Computed values

r²SCAN run on V2B3 [Cmcm] finished: Wulff shape elongation = 1.08, degree of flatness of the equilibrium particle shape = 1.06, weighted surface energy γ̄ (Wulff shape) = 2.94 J/m^2, energy of formation of a 5 nm nanocrystal = -0.647 eV per atom, sphericity of the Wulff shape = 0.90
r²SCAN run on MgIn2SnO6 [R3], (10-17) surface finished: specific surface energy = 1.37 J/m^2
r2SCAN+rVV10 run on NaInTe2 [I4/mcm] finished: calculated lowest direct bandgap = 1.12 eV
derived from HSE06, and from the study of doping limits (r2SCAN+rVV10, against HSE06's band edges) run on spinel CdAl2Se4 finished: energy difference between the n-type and p-type doping limits = 1.37 eV
r²SCAN run on ZnBeS2 [R3m] finished: ion-clamped dielectric constant (r²SCAN) = 5.19
r²SCAN run on Ca27(SeO)(O2)26 [I4mm] finished: calculated electronic band gap = 2.56 eV
r²SCAN run on beta-CaAlF5 finished: D_calc = 2.99 g cm⁻³, energy above the convex hull of competing phases = 7 meV atom⁻¹, cohesion energy = 5.45 eV per atom
r²SCAN run on BeCdGe2P4 [I-4] finished: ΔHf = -0.21 eV per atom
r²SCAN run on cubic Ti2C finished: D_calc = 4.47 g cm⁻³, energy above the convex hull of competing phases = 5 meV atom⁻¹, cohesion energy = 6.41 eV per atom, DOS at the Fermi level = 0.38 per eV per atom
r2SCAN+rVV10 run on Ca2TiN2 [P-3m1] finished: magnetic moment per atom = 0.00 Bohr magnetons per atom
r²SCAN run on ScZr2N3 [P63mc] finished: D_calc = 6.30 g cm⁻³, energy above the convex hull of competing phases = 5 meV atom⁻¹, cohesion energy = 7.01 eV per atom, DOS at the Fermi level = 0.13 per eV per atom
r2SCAN+U run on WP2O7 [Pa-3] finished: calculated lowest direct bandgap = 1.85 eV
r2SCAN+rVV10 run on Hg8Pb [I4/mmm] finished: D_calc = 13.50 g cm⁻³, cohesion energy = 1.00 eV per atom, DOS at the Fermi level = 0.31 per eV per atom
r²SCAN run on Y6SeO12 [R-3] finished: magnetic moment per atom = 0.00 Bohr magnetons per atom
r²SCAN run on LuTiO3Br [C2/m] finished: shear elastic modulus = 45 GPa, modulus of elasticity = 116 GPa
G0W0@r2SCAN (with r2SCAN's spin-orbit coupling added) run on YSbSe3 [Pnma] finished: calculated G0W0+SOC direct band gap = 1.58 eV, calculated difference between the direct and fundamental band gaps (G0W0+SOC) = 0.08 eV
r2SCAN+rVV10 run on Zn3SeS2 [P3m1], (01-13) slab finished: specific surface energy = 0.71 J/m^2
LDA run on Sc3GaN2 [P63/mmc] finished: D_calc = 4.74 g cm⁻³, energy above the convex hull of competing phases = 21 meV atom⁻¹, DOS at the Fermi level = 0.33 per eV per atom
r²SCAN run on ZrTaP [Pnma] finished: ΔHf = -1.13 eV per atom
r2SCAN+rVV10 run on ZrMoAl6 [P4/mmm], (111) slab finished: specific surface energy = 1.83 J/m^2
r²SCAN run on NiZnSb [F-43m], interstitial Be finished: binding energy of a single interstitial Be atom = -1.35 eV, lattice volume expansion due to a single beryllium interstitial = 9.4 Å^3, change in the cell's net magnetic moment due to a single beryllium interstitial = 0.00 μ_B
r²SCAN run on NaGaSiO4 [P63] finished: cell volume per atom = 12.9 A^3/atom
r2SCAN+rVV10 run on Tl2PdBr4 [P4/mmm], (301) surface finished: specific surface energy = 0.26 J/m^2
RPBE run on AgCuHgGeTe4 [I-4], (110) surface finished: CO adsorption energy (RPBE) = -0.66 eV